At the AM05 level, the point defect As_Sn (site 2 of 2) in SnSi3 (No. 156) (1 in 8) shows an electronic density of states near the Fermi level (within about 0.4 eV) of 0.167 states/eV per atom.
At the TM level, Pb4Sb2O (No. 107) shows an electronic density of states near the Fermi level (within about 0.4 eV) of 0.220 states/eV per atom.
At the HSEsol level, the neutral point defect V_Ti (site 2 of 2) in Ti6C2NO3 (No. 12) (36-atom cell) shows an electronic density of states near the Fermi level (within about 0.4 eV) of 0.278 states/eV per atom.
At the hybrid DFT (HSE06) level, Te substituting for Ni in LaNiO3 (R-3c) (7.14% Te) shows an electronic density of states near the Fermi level (within about 0.4 eV) of 0.064 states/eV per atom, a spin polarisation near the Fermi level of 100 %, a net spin magnetic moment per cell of 16 μ_B and a maximum spin magnetic moment on a single atom of 1.598 μ_B.
At the DFT (LDA) level, Ti3MoCo2Si2Ge (No. 6) shows an electronic density of states near the Fermi level (within about 0.4 eV) of 0.595 states/eV per atom.
According to DFT-PBEsol, Mg substituting for In (8-fold site) in La3Zn8In3 (C2/m) (1 in 6) has an electronic density of states near the Fermi level (within about 0.4 eV) of 0.529 states/eV per atom.
At the DFT-PBEsol level, the neutral point defect V_Ga in NbZn2Ga (No. 123) (32-atom cell) shows an electronic density of states near the Fermi level (within about 0.4 eV) of 0.281 states/eV per atom.
At the vdW-DF3-opt2 level, the neutral point defect V_Pt (site 2 of 3) in Ba2Pt4NiGe3 (No. 115) (30-atom cell) shows an electronic density of states near the Fermi level (within about 0.4 eV) of 0.764 states/eV per atom.
According to DFT (r2SCAN), a neutral Hf vacancy (site 2 of 4) in Hf4TaSe5Te5 (P3m1) (45-atom cell) (remark: doubtful: the cell's symmetry or starting geometry may have kept it from a lower structure) has an electronic density of states near the Fermi level (within about 0.4 eV) of 0.264 states/eV per atom.
According to hybrid DFT (HSE06), the neutral point defect Sn_Pd (site 2 of 2) in Pd3Sn (No. 139) (32-atom cell) has an electronic density of states near the Fermi level (within about 0.4 eV) of 0.329 states/eV per atom.
According to DFT (r2SCAN), the point defect Fe_Cu (next to 8 Al, 4 Cu and 2 Ni) in PtNi2Cu3Al6 (No. 42) (1 in 6) has an electronic density of states near the Fermi level (within about 0.4 eV) of 0.285 states/eV per atom, a spin polarisation near the Fermi level of -9.84 %, a net spin magnetic moment per cell of 1.797 μ_B and a maximum spin magnetic moment on a single atom of 1.701 μ_B.
At the hybrid DFT (HSE06) level, the neutral point defect Ba_i in Ba3TaSn2O9 (No. 123) (30-atom cell) shows an electronic density of states near the Fermi level (within about 0.4 eV) of 0.146 states/eV per atom.
According to r2SCAN+rVV10, the neutral point defect V_Y in Y12Ni6Sn (No. 204) (38-atom cell) has an electronic density of states near the Fermi level (within about 0.4 eV) of 0.804 states/eV per atom.
At the hybrid DFT (HSE06) level, the point defect Mn_Ir in Ti3IrO (No. 63) (1 in 6) shows an electronic density of states near the Fermi level (within about 0.4 eV) of 0.387 states/eV per atom.
According to DFT (r2SCAN), the point defect La_Ca (12-fold site) in Ca3Pd9B2Ge (No. 147) (1 in 9) has an electronic density of states near the Fermi level (within about 0.4 eV) of 0.321 states/eV per atom.
At the DFT (r2SCAN) level, a neutral Bi-on-Pd antisite in Pt4Pd4Bi (I4/mmm) (27-atom cell) shows an electronic density of states near the Fermi level (within about 0.4 eV) of 0.761 states/eV per atom.
According to vdW-DF3-opt2, the neutral point defect Ta_Rh (next to 4 Rh, 4 Ta and 4 Ti) in Ti2TaRh3 (No. 123) (24-atom cell) has an electronic density of states near the Fermi level (within about 0.4 eV) of 0.975 states/eV per atom.
At the HSEsol level, the point defect Pb_Ga (next to 6 Ga and 6 Ta) in Ta3MoGa2C2 (No. 156) (1 in 8) shows an electronic density of states near the Fermi level (within about 0.4 eV) of 0.329 states/eV per atom.
According to HISS, the point defect Li_Mg in MgHf2In3 (No. 65) (1 in 6) has an electronic density of states near the Fermi level (within about 0.4 eV) of 0.276 states/eV per atom.
At the DFT (r2SCAN) level, the neutral point defect Mg_Al in Mg4Pt5Al (No. 123) (40-atom cell) shows an electronic density of states near the Fermi level (within about 0.4 eV) of 0.229 states/eV per atom.
According to DFT-PBEsol, Hf2TaRh3Zn6 (No. 35) has an electronic density of states near the Fermi level (within about 0.4 eV) of 0.536 states/eV per atom, a G_H of 57.58 GPa, a Hill Young's modulus E_H of 152.3 GPa, a Γ-point frequency of the computational cell's topmost phonon branch of 206.2 cm⁻¹, a mixing energy relative to TaRhZn2 and HfRhZn2 in the P4mm structure of 8.511 meV/atom and a Hill-averaged Poisson ratio of 0.323.
At the DFT-PBEsol level, the neutral point defect V_Sb (5-fold site) in Sr2Pd4SnSb3 (No. 115) (30-atom cell) shows an electronic density of states near the Fermi level (within about 0.4 eV) of 0.503 states/eV per atom.
According to HSE12s, the neutral point defect Ag_i in Au12AgZn3 (No. 123) (32-atom cell) has an electronic density of states near the Fermi level (within about 0.4 eV) of 0.213 states/eV per atom.
At the DFT (r2SCAN) level, the point defect S_Te (site 1 of 2) in La8GeP3Te4 (No. 166) (1 in 8) shows an electronic density of states near the Fermi level (within about 0.4 eV) of 0.359 states/eV per atom.
According to r2SCAN+SOC, Ti2VMo2 (No. 166) has an electronic density of states near the Fermi level (within about 0.4 eV) of 1.158 states/eV per atom.
At the DFT (r2SCAN) level, a vanadium substitutional on scandium in NiAs-type ScTe (No. 194) (1 in 24) shows an electronic density of states near the Fermi level (within about 0.4 eV) of 0.743 states/eV per atom, a spin polarisation near the Fermi level of 2.92 %, a net spin magnetic moment per cell of 2.697 μ_B and a maximum spin magnetic moment on a single atom of 2.748 μ_B.
At the SOGGA level, Pd2Cu4Ag (Cm) shows an electronic density of states near the Fermi level (within about 0.4 eV) of 0.317 states/eV per atom and a mixing energy relative to Pd2Ag5 and Pd2Cu5 in the C2/m structure of 37.89 meV/atom.
According to AM05, TaRu2RhAl2 (P4mm) has an electronic density of states near the Fermi level (within about 0.4 eV) of 0.434 states/eV per atom.
At the hybrid DFT (HSE06) level, the point defect Ca_Sn in Ti2Sn (No. 194) (1 in 12) (remark: doubtful: the average over energy may be far from the value at the Fermi level itself, and can even change the other way) shows an electronic density of states near the Fermi level (within about 0.4 eV) of 0.506 states/eV per atom.
At the optB88-vdW level, Ca2Pd2Cu (No. 71) shows an electronic density of states near the Fermi level (within about 0.4 eV) of 0.369 states/eV per atom.
According to mBEEF, a 2D sheet of Ta3Mo3S5NSe6 (close pair) (remark: doubtful: the cells may differ in a second way, such as a distortion that only some of them made, so their differences needn't come from the stated change) has an electronic density of states near the Fermi level (within about 0.4 eV) of 0.375 states/eV per atom.
According to DFT (r2SCAN), the neutral point defect Mo_Ge (next to 4 Ge, 3 Mo and 1 Ta) in TaMo3Ge7Si (No. 6) (24-atom cell) has an electronic density of states near the Fermi level (within about 0.4 eV) of 0.252 states/eV per atom.